Simulation summary

WC run on ordered Sn0.5Si1.5GeC (space group P3m1), neutral C vacancy (next to 3 Si and 1 Sn), supercell size: 32 atoms, reference: pure elements (remark: doubtful: it includes the strain energy of another functional's geometry) finished: formation energy E_f = -0.2 eV
HSEsol run on Ca3 In2 Mg2, (001)-oriented slab, film thickness ~10 Å, plane indexed on the ordered lattice, Li replacing the outermost Ca atoms finished: density of states within about 0.2 eV of the Fermi energy = 0.542 states/eV per atom
DFT-PBEsol run on Ir5 Mn1 V4 (space group P4/mmm) (remark: doubtful) finished: largest atomic spin magnetic moment = 1.035 μ_B
DFT (LDA) run on S3 Se5 Ta1 W3 (space group P1) finished: density of states within about 0.4 eV of the Fermi energy = 0.293 states/eV per atom
PBEsol+DMFT run on ZrVI6 (space group P-31m), neutral I vacancy, 24-atom cell (remark: not the ground state) finished: long-time d-shell moment in the paramagnet (maximum over sites) = 2.968 μ_B, maximum equal-time d-shell moment = 3.094 μ_B
hybrid DFT (HSE06) run on C3 Ge3 Si4 (space group Cm) finished: density of states within about 0.4 eV of the Fermi energy = 0.072 states/eV per atom
SG4 run on Hf5 Ru1 Zn4 (space group P4/mmm), Ti at the Hf position (site 1 of 3), 1/20 substitution finished: substitution energy = 0.0 eV
hybrid DFT (HSE06) run on In8As7Sb (space group P-4m2), neutral As-on-In antisite (next to 3 As and 1 Sb), 32-atom cell finished: computed maximum bandgap in the neighbourhood of the Fermi energy = 0.475 eV, computed energy of the lowest unoccupied state relative to the highest occupied state = 0.475 eV